DFT results

Compound, Space group, Method, Result
W2U2Cs2O13, "P-1, triclinic", DFT-r2SCAN, calculated direct gap E_g^dir 2.48 eV; bandgap calculated with spin–orbit coupling (SOC) 2.08 eV
C13H14N2O, P-1, r²SCAN+rVV10, distance to the convex hull 156 meV per atom; cohesive energy 4.96 eV atom⁻¹; ρ_calc 1.37 g/cm³
HgCuRb2Cl6, "I4/mmm, tetragonal", r²SCAN+U+rVV10, E_form -1.39 eV atom⁻¹
Rb2Ag(CO3)2, C2/m, DFT-r2SCAN, total magnetic moment per atom 0.00 μB per atom
GaZnCuF6, "P-31c, trigonal", DFT-r2SCAN, ε_2^inter(0.5 eV) 0.57; ε_2^inter(0.75 eV) 0.54; ε_2^inter(1 eV) 0.50; ε_2^inter(1.25 eV) 0.47; ε_2^inter(1.5 eV) 0.44; ε_2^inter(2 eV) 0.44
RbMgAlS3, Cmcm, DFT-r2SCAN, electron effective mass for density of states calculations 0.63 mₑ; effective density of states in the conduction band at 300 K 1.3e+19 cm^-3; gap to the next-higher conduction band 0.04 eV; m_h 1.1 mₑ; valence band DOS mass 2.5 mₑ; valence band effective density of states N_v at 300 K 1e+20 cm^-3
Tl3Mg2US6, C2/m, DFT-r2SCAN, electron effective mass along the a axis 2.7 mₑ; electron mass parallel to the b-axis 3.4 mₑ; electron effective mass perpendicular to the ab plane 27 mₑ
Zn3ZrSc2, "P4/mmm, tetragonal", DFT-r2SCAN, bulk modulus K 92 GPa